Simulation summary

Within DFT-HSE06, rhombohedral In24Sc7BiS48 [R3] is found to have a net magnetization of 0.00 μB per atom.

hexagonal PdNiAs [P-62m] was studied in DFT-r2SCAN, where its net magnetization equals 0.00 μB per atom.

hexagonal ZrCl2 (zirconium dichloride) [P6_3/mmc] was studied in r2SCAN+rVV10, where its net magnetization equals 0.00 μB per atom.

monoclinic Tl2Ge2Se5 [C2/c] was studied in r2SCAN+rVV10, where its net magnetization equals 0.00 μB per atom.

rhombohedral Ni3TeO6 (nickel orthotellurate) [R3] was studied in DFT-r2SCAN (remark: the magnetic order is undecided), where its net magnetization equals 0.00 μB per atom.

Within r2SCAN+rVV10, monoclinic InSbS [C2/m] is found to have a net magnetization of 0.00 μB per atom.

Within DFT-r2SCAN, famatinite (Cu3SbS4) is found to have a net magnetization of 0.00 μB per atom.

cubic MoPa15N16 [Im-3m] was studied in DFT-r2SCAN, where its net magnetization equals 0.00 μB per atom.

trigonal Al2YbGe2 [P-3m1] was studied in DFT-r2SCAN, where its net magnetization equals 0.00 μB per atom.

Within HSEsol, tetragonal Sn3In8RuMg4As16 [I-4m2] is found to have a net magnetization of 0.00 μB per atom.

tetragonal NaErF4 (sodium erbium fluoride) [I4_1/amd] was studied in DFT-r2SCAN (remark: 4f moments left out), where its net magnetization equals 0.00 μB per atom.

Within DFT-r2SCAN, tetragonal Sc10C3Bi4 [I4/mmm] is found to have a net magnetization of 0.00 μB per atom.

monoclinic Ga8PtGe3Br32 [C2/m] was studied in rev-vdW-DF2, where its net magnetization equals 0.00 μB per atom.

hexagonal HgGd2 [P6_3/mmc] was studied in r2SCAN+rVV10, where its net magnetization equals 0.00 μB per atom.

orthorhombic Ca2PO3N [Pnma] was studied in DFT-r2SCAN, where its net magnetization equals 0.00 μB per atom.

monoclinic MnZr15Si16 [C2] was studied in DFT-r2SCAN (remark: the magnetic order is undecided), where its net magnetization equals 0.11 μB per atom.